Crystal & Symmetry & System & Method & Remark & Result \\
\hline
interstitial F near the interface of amorphous HfO2 on amorphous InGa3Zn2O8 & - & 0.1 Å into the amorphous HfO2 from interface 1, bonded to 1 Hf + 1 Zn at charge +1, bonded to 2 Hf + 1 Zn at charge -1 & HSE06 & one site in one model; this method missed its lab check & (+1/0) charge transition level above the VBM of amorphous InGa$_{3}$Zn$_{2}$O$_{8}$ 1.25 eV; separation between the amorphous InGa$_{3}$Zn$_{2}$O$_{8}$ conduction-band edge and the +1/0 trap level, E$_{C}$ − E$_{t}$ 1.61 eV; (+1/0) charge transition level above the VBM of amorphous HfO$_{2}$ 0.69 eV; separation between the amorphous HfO$_{2}$ conduction-band edge and the +1/0 trap level, E$_{C}$ − E$_{t}$ 4.87 eV; (0/-1) charge transition level above the VBM of amorphous InGa$_{3}$Zn$_{2}$O$_{8}$ 1.27 eV; separation between the amorphous InGa$_{3}$Zn$_{2}$O$_{8}$ conduction-band edge and the 0/-1 trap level, E$_{C}$ − E$_{t}$ 1.59 eV \\
Cu & Fm-3m & under a constant hydrostatic pressure of 8 GPa, in shear on (111) along [11-2], other stresses relaxed, stress and strain counted from the hydrostatic state & PBEsol & not checked against measurements & ideal shear strength (ISS) taken as the first peak in true stress 2.80 GPa; shear strain (engineering) at peak stress 12.2 % \\
wurtzite-type Ga$_{0.75}$Sc$_{0.25}$N with lanthanum substituted on 16.7% of the cation sites & - & zero stress, one Ga$_{28}$Sc$_{12}$La$_{8}$N$_{48}$ special quasirandom structure (SQS) & HSE06 & not checked against measurements & electromechanical coupling coefficient k_t² 8.0 % \\
β-silicon nitride & P6$_{3}$/m & Br-for-N substitution, Wyckoff position 2c, coordinated by 3 Si at an average distance of 1.73 Å & DD-RSH-CAM & a further charge may be stable & maximum stable charge state 2 e; lower end of the stable charge-state range 0.00 e \\
clean (010) facet of β-Ga$_{2}$O$_{3}$ & - & reaction Ga(hfac)3* + 3 H* (on O) → Ga vacancy holding 3 H + Ga(hfac)3(g) at a top Ga atom (originally bonded to 3 O), cell area 1.37 nm² & RPBE//r²SCAN+rVV10 & not checked against measurements; crowded by its periodic images; the surface is metastable, as it has a lower form & E$_{des}$ of the etch product -1.02 eV \\
amorphous SiO$_{2}$ film on a β-Ga$_{2}$O$_{3}$(010) substrate & - & O atom (bonded to 1 Si at 1.59 Å and 1 Ga at 1.76 Å with an angle of 131°; 1.1 Å into the amorphous SiO2 from the interface) in a stack & HSE06 ΔSCF & atoms' shifts narrowly missed their lab check; one small model of the interface; includes this model's interface dipole & O 1s binding energy shift with respect to the average peak position within the β-Ga$_{2}$O$_{3}$ 0.07 eV \\
hydroxylated monoclinic HfO2(-111), with 2.3 terminal OH and 2.3 bridging OH per nm² & - & N atom (bonded to H and 2 C, and to Hf of the surface; donating an H bond to O) of intact adsorbed HNMe2, coverage 0.76 per nm² & r²SCAN ΔSCF on r²SCAN+rVV10 geometries & its lab check passed, but had no case like this & N 1s XPS binding energy referred to the vacuum level of the surface before adsorption and calibrated to a single measured peak 404.56 eV \\
adsorbed N(CH$_{3}$)$_{2}$ on Mo(110) & - & - & rev-vdW-DF2 & this method missed its lab check & reaction energy to form it from the gases CH$_{4}$, NH$_{3}$ and H$_{2}$ 0.54 eV \\
Σ19 (331)[1-10] symmetric tilt grain boundary in rock-salt TaC & - & - & r²SCAN + Landauer transport & this method missed its lab check on pure metals' clean boundaries; may not be converged & RA product 2.49 fΩ m²; mean electron reflection probability 73.4 %; Landauer–Büttiker conductance per unit area 0.2944 ×10¹⁵ S/m² \\
carbon-doped oxide (SiCOH) with one CH3 for every three Si (amorphous Si$_{30}$C$_{10}$O$_{55}$H$_{30}$ model) & - & reaction Si-O + HF → Si-F + H-O of one molecule with one Si-O bond, for cleavage of one 1.63 Å bond selected for a low transition-state energy, where the attacked Si has 4 O neighbors and the departing O has 2 Si neighbors, with an Si–O–Si angle of 127° & rev-vdW-DF2 on r²SCAN+rVV10 geometries & the same calculation in r2SCAN+rVV10 missed its lab check on reaction energies; the glass is a bond-switching model & reaction energy ΔE referenced to the isolated molecule and the bare glass, negative if favorable -0.51 eV \\
MoO$_{2}$Br$_{2}$/SiHCl$_{3}$/H$_{2}$ thermal ALD of MoSi$_{2}$ (dosed in that order) on Si-terminated t-MoSi$_{2}$(112) (t = tetragonal) & - & doses: 10 Pa for 2 s then 100 Pa for 10 s then 100 Pa for 10 s, with 5 s purges & a mean-field microkinetic model on rev-vdW-DF2 (worse than guessing on published processes) & this model missed its lab check; some by-products' volatility is assumed; saturation is unsure, as dense layers rebuild the surface; no growth of MoSi2, with solid SiO2 favoured; that may be false, as this functional puts deposition too far uphill & net Mo GPC at 100 °C 0.00 atoms/nm²; net Si GPC at 100 °C 0.00 atoms/nm²; net Mo GPC at 200 °C 0.00 atoms/nm²; net Si GPC at 200 °C 0.00 atoms/nm² \\
wurtzite Al0.75Sc0.25N with La on 16.7% of the cation sites & - & (0001) film at -3% biaxial strain, one quasi-random Al28Sc12La8N48 cell & r²SCAN+rVV10 & this method missed its lab check & electromechanical coupling coefficient k_t² 3.7 % \\
H$_{2}$SO$_{4}$-mediated Sn–O bond scission in the SnO$_{2}$ model cluster Sn(OH)$_{3}$-OSn(OH)$_{3}$ in water & - & explicit solvation by 3 extra waters, 1 molar etchant in preassociated form, bond from metal to entering group formed first & LC-ωPBE-D3(BJ)/SMD//B3LYP-D4 & this method missed its lab check; the metal has fewer neighbors than in many solids, so may react far more easily than its film; the metal may hold too few waters; ωB97M-V's barriers on metals are below measured ones; forms with a further bridge, which can be much lower, were left out & ΔG‡ at 25 °C (maximum rise in G from the reactants or any prior minimum) 53.5 kJ/mol; log10 k (Eyring, per bond, k in s⁻¹, 25 °C, 1 M preassociated etchant) 3.4 \\
amorphous Al$_{2}$O$_{3}$ with 7.2 OH/nm² & - & reaction [C4H9O3P]H* + MoO2Cl2 → [C4H9O3P]MoO2Cl* + HCl at a full inhibitor layer of butylphosphonic acid (bound by BuPO3H2 + OH* → PC4H10O3* + H2O; 5.4 per nm²), less one molecule per cell,, 10 Pa gas pressure, 1.11 nm² cell & transition-state theory on optB88-vdW//r²SCAN+rVV10 & not checked against measurements; no saddle was found; one patch of a glass that a learned potential made; the products lie above the transition state; the reference layer relaxed to a lower form; the slab has a lower form; with estimated vibrations & log10 of the net rate per site in s⁻¹ at 250 °C, for this reaction in the absence of competing ones 3.4; log10 of the net rate per site in s⁻¹ at 400 °C, for this reaction in the absence of competing ones 2.4; log10 of the net rate per site in s⁻¹ at 550 °C, for this reaction in the absence of competing ones 1.9 \\
YRh2Ge2 & I4/mmm & r2SCAN structure & r²SCAN with spin–orbit coupling & - & mean Fermi velocity v$_{F}$ 5.54 ×10⁵ m/s \\
YAl3N4 & Cm & P on Al's site, an ordered alloy, on the 2a site with 4 N neighbours at a mean 1.96 Å, with chemical potentials relative to the elements of 0 eV for P and 0 eV for Al & r²SCAN with HSE06 band edges & not checked against measurements & formation energy at the VBM for charge state +2 -1.73 eV; formation energy at the VBM for charge state 0 3.33 eV; formation energy at the VBM for charge state -1 7.17 eV; formation energy at the VBM for charge state -2 9.97 eV; formation energy at the VBM for charge state -3 13.42 eV; formation energy with the Fermi level at midgap 1.98 eV \\
gaseous ZrCl(OMe)2⁻ & - & singlet, anion of: chlorodimethoxozirconium & ωB97X-D3(BJ) & - & Hirshfeld charge q(Zr) 0.06 e; Hirshfeld charge q(Cl) -0.38 e; partial charge on each coordinated methoxy group in the Hirshfeld scheme -0.34 e \\
metathesis reaction TaI$_{5}$ + Al(C$_{2}$H$_{5}$)$_{3}$ → Ta(C$_{2}$H$_{5}$)I$_{4}$ + Al(C$_{2}$H$_{5}$)$_{2}$I in the gas phase & - & - & transition-state theory with Eckart tunneling on ωB97M-V//ωB97X-D3(BJ) & not checked against measurements; overstated, as the saddle lies below the reactants & common logarithm of the limiting high-pressure reaction probability per collision at 100 °C -2.5; common logarithm of the limiting high-pressure reaction probability per collision at 200 °C -3.5; common logarithm of the limiting high-pressure reaction probability per collision at 300 °C -4.1; common logarithm of the limiting high-pressure reaction probability per collision at 400 °C -4.5 \\
C & Fd-3m & N on C's site next to interstitial C, in its lowest form at each charge & DD-r²SCAN & - & relaxation volume ΔV$_{rel}$ of the 0 charge state 9.8 Å3; min. slope of formation energy vs. (001) biaxial tensile strain across orientational variants of the defect, charge 0 -710 meV/%; upper bound over defect orientations of the formation energy change per unit tensile biaxial strain in the (001) plane, defect charge 0 -120 meV/%; lowest slope of formation energy vs. tensile strain among defect orientations, uniaxial stress along [110], charge 0 -352 meV/%; highest slope of formation energy vs. tensile strain among defect orientations, uniaxial stress along [110], charge 0 -49 meV/% \\
OH/H-terminated Si(100)-(2×1) (one of each per dimer, all OH on the same side of the dimer row) & - & reaction Si-H* + MoO2Cl2 → Si-(MoO2Cl2·H)*, supercell area of 1.18 nm² & r²SCAN+rVV10 & - & H–Mo separation at the saddle point for the bond that forms 1.85 Å; O–Si separation at the saddle point for the bond that forms 1.99 Å; d$_{TS}$(Si–H) of the bond cleaved in the reaction 1.68 Å; TS imaginary frequency (lower bound) 77 cm-1 \\
free-standing ZrO$_{2}$ slab (parent phase: monoclinic P21/c, orientation: (110), cation layers: 3) & - & bare surfaces & HSE06 on r²SCAN+rVV10 geometries & not checked against measurements; the k-mesh can miss a band edge & ionization potential (IP) at the face with the higher vacuum level 6.21 eV; ionization energy (IE) on the side with the lower vacuum energy 6.09 eV; E$_{EA}$ on the high-vacuum-level side of the film 1.68 eV; electron affinity (E$_{vac}$ − E$_{C}$), lower-E$_{vac}$ surface 1.56 eV; calculated band gap (counting any surface states) 4.53 eV \\
NbRh3 & Pm-3m & r2SCAN structure & r²SCAN with spin–orbit coupling + Boltzmann transport with a constant mean free path & the same calculation in r2SCAN missed its lab check & ordinary R$_{H}$ (295 K, B → 0) 0.964 ×10⁻¹⁰ m³/C \\
a-In-Ga-O (cation ratio In:Ga = 1:2) & - & Ga atom (bonded to 4 O; 3.84 Å from the defect) at an O vacancy (charge +2; the missing O was bonded to 1 In and 2 Ga; nearest metals Ga at 2.1 Å, In at 2.1 Å, Ga at 2.2 Å, Ga at 2.6 Å and Ga at 3.4 Å) & HSE06 on r²SCAN geometries & such values missed their lab check; a learned potential made the glass; includes a lasting rearrangement of the glass & ⁷¹Ga NMR quadrupolar coupling parameter C_Q 22.4 MHz \\
gaseous WI5⁻ & - & triplet, anion of: tungsten pentaiodide & ωB97X-D3(BJ) & - & Hirshfeld charge q(W) 0.15 e; least positive iodine partial atomic charge (Hirshfeld) -0.33 e; most positive Hirshfeld charge on a single I atom -0.17 e; net Hirshfeld spin population at the W site 1.60; lowest Hirshfeld spin population on a single I atom 0.04; maximum Hirshfeld spin population on a single I atom 0.13 \\
loss of one H atom from adsorbed CH$_{2}$CN to the surface, forming CHCN* and H*, on Si-terminated NiSi$_{2}$(111) & - & - & harmonic transition-state theory on RPBE//rev-vdW-DF2 & - & log10(k$_{f}$/s⁻¹) at 200 °C 0.0; log10(k$_{f}$/s⁻¹) at 300 °C 2.2; log10(k$_{f}$/s⁻¹) at 400 °C 3.8; base-10 logarithm of the per-site reverse rate constant in s⁻¹ at 300 °C and unit coverages 4.8 \\
B2 GaRu & Pm-3m & cell and coordinates from the r²SCAN meta-GGA & HSE06 & - & ρ₀λ product (constant mean free path approximation) 6.19 ×10⁻¹⁶ Ω m² \\
•Si≡(Ge,O,Si) dangling bond near the interface of the HfO$_{2}$/SiO$_{2}$/Si$_{0.5}$Ge$_{0.5}$(001) stack with the Si$_{0.5}$Ge$_{0.5}$ strained to Si & - & 0.7 Å into the Si0.5Ge0.5 from interface 1, the upper (001) face of Si0.5Ge0.5 against SiO2, total charge 0, reaction: Si• + H2O → Si-OH + H & LC-ωPBE & one path at one site in one model; the molecule starts bonded to another atom; the released atom ends up bonded, not free; the products have a lower arrangement; not checked against measurements & reaction energy, ΔE 1.53 eV \\
Gd-doped polar orthorhombic ZrO$_{2}$ (Pca2₁) with Gd on 6.25% of cation sites and charge-compensating vacancies on 1.56% of O sites & - & in-plane cell vectors of the polar phase's (111) plane scaled by -1% biaxial strain, own orientation of lowest energy, one special quasi-random Zr$_{30}$Gd$_{2}$O$_{63}$ cell & r²SCAN+rVV10 & not checked against measurements & shortest pseudocubic lattice parameter 5.078 Å; pseudocubic lattice parameter b$_{pc}$, with a$_{pc}$ ≤ b$_{pc}$ ≤ c$_{pc}$ 5.116 Å; max(a$_{pc}$, b$_{pc}$, c$_{pc}$) 5.251 Å \\
bare rutile SnO2(110) & - & ligand transfer O* + SO2Cl2 → O-SO2Cl* + Cl*, which hands Cl to a top Sn atom (originally bonded to 5 O), 1.29 nm² cell & r²SCAN+rVV10 & sensitive to the slab's thickness & ΔE$_{ZPE}$ for the barrier measured from the adsorbed state -0.03 eV; ΔZPE of the transition state relative to the separated reactants 0.00 eV; zero-point energy correction to the pre-reaction adsorption energy 0.03 eV; zero-point energy correction to the reaction energy, from separated reactants to product 0.04 eV \\
amorphous InGaZnO_x (In/Ga/Zn molar ratio 10/1/1) & - & In atom (bonded to 5 O; 3.47 Å from the defect) at an O vacancy (charge +2; the missing O was bonded to 3 In; nearest metals In at 2.3 Å, In at 2.5 Å, In at 3.0 Å, In at 3.2 Å and In at 3.5 Å) & HSE06 on r²SCAN geometries & such values missed their lab check, which had only other elements; a learned potential made the glass; the sign means little, as η is near 1 & quadrupole coupling constant C_Q of ¹¹⁵In -317 MHz \\
alpha-quartz silica & - & interstitial Au atom, charge +2, spin 1/2, about C2 symmetry, nucleus: O with 2 Si at 1.70 Å and 1 Au at 2.04 Å, 2.04 Å from the atom with the most spin, mean of 2 alike & r²SCAN on HSE06 geometries & in a test radical the isotropic part was over 25% off the all-electron value & isotropic hyperfine parameter a for ¹⁷O -28.8 MHz; A$_{dip}$(¹⁷O) (A∥ = A$_{iso}$ + 2A_dip) -12.9 MHz \\
Pt(CH$_{3}$)$_{2}$(CO)$_{2}$ on the silicon-terminated PtSi(011) surface, Miller index referred to axes b < a < c & - & - & detailed balance with unit sticking on rev-vdW-DF2 & this method missed its lab check on binding energies & log10 of the desorption rate constant in s⁻¹ at 200 °C 4.1; log10 of the desorption rate constant in s⁻¹ at 300 °C 6.4; log10 of the desorption rate constant in s⁻¹ at 400 °C 8.0 \\